{"formula": "SiO2 on 4H-SiC(1-100)", "case": "O atom (bonded to 2 Si at 1.64 Å with an angle of 137°; 3.6 Å from the defect's centre; 4.7 Å into the amorphous SiO2 from the other interface) at interstitial C (charge 0; 5.7 Å into the amorphous SiO2 from the interface) in a stack", "xc": "r2SCAN ΔSCF on HSE06 geometries", "remark": "atoms' shifts narrowly missed their lab check; one small model of the interface", "O 1s core-electron binding energy shift (ΔCEBE), zeroed at the interior average of the amorphous SiO2 film without the defect [eV]": 0.12}
{"formula": "amorphous In-Ga-Zn oxide (In:Ga:Zn = 2:1:3)", "case": "O atom (neighbours Ga at 1.89 Å (which has 4 O), Zn at 2.07 Å (5 O), Zn at 2.09 Å (4 O), In at 2.20 Å (6 O)), defect-free, quenched sample 5", "xc": "HSE06 ΔSCF on r2SCAN geometries", "remark": "not checked against measurements; a learned potential made the glass", "O 1s BE shift vs. mean O BE of the defect-free film [eV]": -0.13}
{"formula": "a-InGaZnO (In:Ga:Zn = 2:3:1)", "case": "O atom (of a hydroxyl; neighbours Ga at 1.90 Å (which has 5 O), In at 2.09 Å (6 O); H at 0.983 Å; 0.98 Å from the defect) at interstitial H (charge +1; as a hydroxyl; nearest metals Ga at 2.5 Å, Ga at 2.6 Å, Ga at 2.6 Å, Zn at 2.7 Å and In at 2.8 Å)", "xc": "HSE06 ΔSCF on r2SCAN geometries", "remark": "a learned potential made the glass; without the cell's charged background, about 0.2 eV higher per unit of positive charge", "O 1s BE shift vs. mean O BE of the defect-free film [eV]": 0.89}
{"formula": "zircon-type ZrSiO4", "case": "Zr-site Y next to a vacant O site, charge +1, atom: O with 2 Si at 1.65 to 1.75 Å and 1 Zr at 2.33 Å, 4.2 Å from the defect", "xc": "PBEsol ΔSCF on r2SCAN geometries", "remark": "such values missed their lab check", "ΔEB(O 1s) relative to the perfect crystal [eV]": 1.49}
{"formula": "a-Al2O3/a-SiO2 stack", "case": "O atom (bonded to 3 Al at 1.78 to 1.88 Å; 2.6 Å from the defect's centre; 5.4 Å into the amorphous Al2O3 from the interface) at an O vacancy (charge -2; 5.2 Å into the amorphous Al2O3 from the interface) in a stack", "xc": "r2SCAN ΔSCF on HSE06 geometries", "remark": "atoms' shifts narrowly missed their lab check; one small model of the interface", "O 1s core-electron binding energy shift (ΔCEBE), zeroed at the interior average of the amorphous Al2O3 film without the defect [eV]": -0.83}
{"formula": "bare Ni(111)", "case": "O atom (in C5MoO5; bonded to C, and to Ni of the surface; one of 2 alike) of reacted Mo(CO)6 (split into C5MoO5 (on Ni) and CO (on Ni)), coverage 1.20 per nm²", "xc": "PBEsol ΔSCF on r2SCAN+rVV10 geometries", "remark": "not checked against measurements; other products may be lower", "core-level shift (CLS) of O 1s, after addition of the surface's pre-adsorption work function, with respect to O bound to C in the free hexacarbonylmolybdenum(0) molecule [eV]": -3.43}
{"formula": "(101) surface of α-cristobalite SiO2 with a single-silanol density of 4.9 nm⁻²", "case": "O atom (in a molecule with no bond to the surface; bonded to C; one of 6 alike) of intact adsorbed dicobalt hexacarbonyl tert-butylacetylene, adsorbate coverage of 0.61 per nm²", "xc": "PBEsol ΔSCF on r2SCAN+rVV10 geometries", "remark": "not checked against measurements", "core-level O 1s binding-energy shift (relative to O bonded to C in gaseous CCTBA) [eV]": -0.42}
{"formula": "a-InGaZnO (In:Ga:Zn = 1:1:4)", "case": "O atom (neighbours Ga at 1.93 Å (which has 5 O), Zn at 2.02 Å (5 O), Ga at 2.05 Å (5 O), In at 2.20 Å (5 O); 2.44 Å from the defect) at interstitial H (charge -1; as H on metal; nearest metals Zn at 1.8 Å, Ga at 1.8 Å, Zn at 2.2 Å, Zn at 2.5 Å and Zn at 2.7 Å)", "xc": "LAK ΔSCF on r2SCAN geometries", "remark": "not checked against measurements; a learned potential made the glass; usually not the lowest form at this charge; without the cell's charged background, about 0.2 eV higher per unit of positive charge", "O 1s BE shift vs. mean O BE of the defect-free film [eV]": -0.50}
{"formula": "amorphous In-Ga-Zn oxide (In:Ga:Zn = 3:2:1)", "case": "O atom (of a hydroxyl; neighbours Zn at 2.00 Å (which has 4 O), In at 2.26 Å (5 O), In at 2.34 Å (6 O); H at 0.980 Å; 0.98 Å from the defect) at interstitial H (charge -1; as a hydroxyl; nearest metals In at 2.4 Å, Zn at 2.4 Å, In at 2.5 Å, Ga at 2.6 Å and In at 3.1 Å)", "xc": "HSE06 ΔSCF on r2SCAN geometries", "remark": "a learned potential made the glass; metals trap two of the electrons, and in HSE06 such forms are almost never as stable as charge +1; without the cell's charged background, about 0.2 eV higher per unit of positive charge", "O 1s BE shift vs. mean O BE of the defect-free film [eV]": 1.12}
{"formula": "HfO2/SiO2 dielectric stack on the (001) surface of Si0.75Ge0.25 constrained in plane to the Si lattice constant", "case": "O atom (bonded to 2 Si at 1.61 to 1.64 Å with an angle of 145°; 3.5 Å from the defect's centre; 1.0 Å into the amorphous SiO2 from the Si0.75Ge0.25/SiO2 interface at the channel's upper face) at an O vacancy with added H and OH (charge 0; 0.2 Å into the amorphous SiO2 from the Si0.75Ge0.25/SiO2 interface at the channel's upper face) in a stack", "xc": "PBEsol ΔSCF on HSE06 geometries", "remark": "atoms' shifts narrowly missed their lab check; one small model of the interface; the alloy is an ordered stand-in", "O 1s core-level shift (CLS) referenced to the mean binding energy within the a-SiO2 on the channel's upper side in the absence of the defect [eV]": -0.37, "O 1s initial-state shift relative to the mean line in the amorphous SiO2 atop the channel, without the defect [eV]": 0.08, "screening part of the O 1s core-level binding-energy shift vs. the average line in defect-free a-SiO2 on the channel's upper face [eV]": -0.45}
{"formula": "La2O3(0001) (hexagonal, hydroxylated, 10.0 OH/nm²)", "case": "surface O atom (bonded to H and 2 La, and to Ti of the adsorbate; 0.1 Å above the adsorbate-free surface's top heavy atom) beside the adsorbed product of the step O-Ti(NMe2)3* + H2O → O-Ti(NMe2)2(OH)* + HNMe2 (earlier: Ti(NMe2)4 binds at O-H and loses NMe2 as HNMe2), adsorbate coverage of 0.83 per nm²", "xc": "PBEsol ΔSCF on r2SCAN+rVV10 geometries", "remark": "its lab check passed, but had no case like this; one of several forms of this termination; the surface is metastable, as it has a lower form; the substrate's O line converged slowly; the product may have lower forms; a little less sure, as it converged slowly", "O 1s binding energy shift relative to the substrate peak [eV]": 2.32}
{"formula": "amorphous indium zinc oxide with an atomic In:Zn ratio of 2:1", "case": "O atom (neighbours In at 2.08 Å (which has 6 O), In at 2.08 Å (6 O), In at 2.15 Å (6 O); 3.44 Å from the defect) at an O vacancy holding one H (charge +1; as H on metal; the missing O was bonded to 3 In; nearest metals In at 2.0 Å, In at 2.3 Å, In at 3.4 Å, In at 3.6 Å and In at 3.8 Å)", "xc": "r2SCAN ΔSCF", "remark": "not checked against measurements; a learned potential made the glass; without the cell's charged background, about 0.2 eV higher per unit of positive charge", "O 1s BE shift vs. mean O BE of the defect-free film [eV]": -0.46}
{"formula": "amorphous Ga-Zn oxide (Ga:Zn = 2:1)", "case": "O atom (neighbours Ga at 1.81 Å (which has 4 O), Ga at 1.86 Å (4 O), Zn at 1.99 Å (4 O)), defect-free, quenched sample 6", "xc": "r2SCAN ΔSCF", "remark": "not checked against measurements; a learned potential made the glass", "O 1s BE shift vs. mean O BE of the defect-free film [eV]": 0.22}
{"formula": "monoclinic HfO2", "case": "Hf-site Mg next to Hf-site Ta, charge -1, atom: O with 1 Ta at 1.99 Å, 1 Hf at 2.03 Å and 1 Mg at 2.04 Å, 2.0 Å from the defect", "xc": "HSE06 ΔSCF on r2SCAN geometries", "remark": "such values missed their lab check", "O 1s BE shift referenced to the same crystallographic site in the pristine host [eV]": -0.30, "O 1s XPS chemical shift vs. the mean of all oxygen sites in the defect-free crystal [eV]": -0.56}
{"formula": "hafnon (HfSiO4)", "case": "Si-site B next to Hf-site Ti, charge -1, atom: O with 1 B at 1.52 Å, 1 Ti at 2.00 Å and 1 Hf at 2.15 Å, 1.5 Å from the defect", "xc": "PBEsol ΔSCF on r2SCAN geometries", "remark": "such values missed their lab check", "ΔEB(O 1s) relative to the perfect crystal [eV]": -0.80}
{"formula": "a-In2O3", "case": "O atom (of a hydroxyl; neighbours In at 2.15 Å (which has 5 O), In at 2.17 Å (5 O), In at 2.52 Å (6 O); H at 0.989 Å; 0.99 Å from the defect) at an O vacancy holding two H (charge +2; as one H on metal and a hydroxyl; the missing O was bonded to 4 In; nearest metals In at 2.0 Å, In at 2.3 Å, In at 2.4 Å, In at 2.9 Å and In at 4.0 Å)", "xc": "HSE06 ΔSCF on r2SCAN geometries", "remark": "a learned potential made the glass; without the cell's charged background, about 0.2 eV higher per unit of positive charge", "O 1s BE shift vs. mean O BE of the defect-free film [eV]": 1.48}
{"formula": "a-InGaZnO (In:Ga:Zn = 3:1:1)", "case": "O atom (of those within 4 Å) whose 1s level changes most at an O vacancy (charge +2)", "xc": "HSE06 ΔSCF on r2SCAN geometries", "remark": "not checked against measurements; a learned potential made the glass; without the cell's charged background, about 0.2 eV higher per unit of positive charge; some sites aren't minima in HSE06; some sites include a lasting rearrangement of the glass", "O 1s XPS binding-energy shift from the element's mean in the defect-free film (34-site average) [eV]": 0.53, "O 1s chemical shift with respect to the average O 1s binding energy in the defect-free film, lowest of 34 sites [eV]": -0.34, "O 1s chemical shift with respect to the average O 1s binding energy in the defect-free film, highest of 34 sites [eV]": 1.56, "mean O 1s core-level binding-energy shift over the 5 sites bonded to 2 In, 1 Ga and 1 Zn (relative to the O mean in the defect-free film) [eV]": 0.72, "mean O 1s core-level binding-energy shift over the 4 sites bonded to 3 In (relative to the O mean in the defect-free film) [eV]": 0.20}
{"formula": "amorphous Al2O3 on the (-201) surface of β-Ga2O3", "case": "O atom (bonded to 4 Ga at 1.93 to 2.07 Å; 4.6 Å from the defect's centre; 1.6 Å into the β-Ga2O3 from the interface) at an O vacancy (charge +2; 6.0 Å into the β-Ga2O3 from the interface) in a stack", "xc": "r2SCAN ΔSCF on HSE06 geometries", "remark": "atoms' shifts narrowly missed their lab check; one small model of the interface; the glass has partly ordered", "O 1s core-level shift (CLS) relative to the mean line inside the defect-free β-Ga2O3 [eV]": 0.59}
{"formula": "HfZrO4", "sg": "Pc", "case": "Hf-site Ga next to Hf-site Ta, polar orthorhombic phase, Hf and Zr in alternate (001) planes, charge -2, atom: O with 1 Ta at 1.90 Å, 2 Zr at 2.13 to 2.23 Å and 1 O at 2.43 Å, 1.9 Å from the defect", "xc": "PBEsol ΔSCF on r2SCAN geometries", "remark": "such values missed their lab check", "O 1s BE shift referenced to the same crystallographic site in the pristine host [eV]": -0.72, "O 1s XPS chemical shift vs. the mean of all oxygen sites in the defect-free crystal [eV]": -0.49}
{"formula": "HfO2 on Si(001)", "case": "O atom (bonded to 2 Hf at 1.96 to 1.99 Å with an angle of 128°; 4.0 Å from the defect's centre; 2.4 Å into the amorphous HfO2 from the interface) at an O vacancy (charge 0; 3.2 Å into the amorphous HfO2 from the interface) in a stack", "xc": "HSE06 ΔSCF", "remark": "atoms' shifts narrowly missed their lab check; one small model of the interface", "O 1s core-electron binding energy shift (ΔCEBE), zeroed at the interior average of the amorphous HfO2 film without the defect [eV]": -0.42}
{"formula": "nitrided SiO2 on Si(001)", "case": "O atom (bonded to 2 Si at 1.63 to 1.65 Å with an angle of 168°; 2.9 Å from the defect's centre; 1.3 Å into the amorphous SiO2 from the interface) at a regular Si-Si bond with added N (charge 0; spin moment 1 μB; 1.2 Å into the Si from the interface) in a stack", "xc": "HSE06 ΔSCF", "remark": "atoms' shifts narrowly missed their lab check; one small model of the interface; the mean of any spin-split line", "O 1s core-electron binding energy shift (ΔCEBE), zeroed at the interior average of the amorphous SiO2 film without the defect [eV]": -0.36}
{"formula": "pristine (001) facet of m-ZrO2", "case": "O atom (in C5H7O2; bonded to C, and to Zr of the surface; accepting an H bond from O) of reacted acetylacetone (enol) (split into C5H7O2 (on Zr) and H (on O)), adsorbate coverage of 0.93 per nm²", "xc": "HSE06 ΔSCF on r2SCAN+rVV10 geometries", "remark": "not checked against measurements; the surface is metastable, as it has a lower form; other products may be lower", "O 1s binding energy minus that of O bonded to C in gaseous acetylacetone [eV]": 0.57}
{"formula": "a-InGaZnO (In:Ga:Zn = 5:1:3)", "case": "O atom (of a hydroxyl; neighbours Ga at 1.87 Å (which has 4 O), In at 2.18 Å (5 O); H at 0.990 Å; 0.99 Å from the defect) at interstitial H (charge +1; as a hydroxyl; nearest metals In at 2.5 Å, Ga at 2.5 Å, Zn at 2.9 Å, In at 2.9 Å and In at 3.1 Å)", "xc": "LAK ΔSCF on r2SCAN geometries", "remark": "a learned potential made the glass; includes a lasting rearrangement of the glass; without the cell's charged background, about 0.2 eV higher per unit of positive charge", "O 1s BE shift vs. mean O BE of the defect-free film [eV]": 1.85}
{"formula": "Si(100)-(2×1), with one F on each dimer atom", "case": "O atom (in CO2; bonded to C) of reacted CO2 (inserted into a surface Si-Si bond), coverage 0.85 per nm²", "xc": "r2SCAN ΔSCF on r2SCAN+rVV10 geometries", "remark": "not checked against measurements; other products may be lower; less sure, as electrons probably drifted into a level that the hole pulls down", "O 1s binding energy shift relative to O bonded to C in gas-phase CO2 [eV]": -4.21, "final-state component ΔE_final of the O 1s shift from O bonded to C in CO2 gas [eV]": -3.41}